In3GaTeSe3 (Cm), +2% uniaxial strain along [001] by optB86b-vdW (remark: doubtful: the gap is so narrow that the bands may be crossed or inverted) => calculated band gap 0.10 eV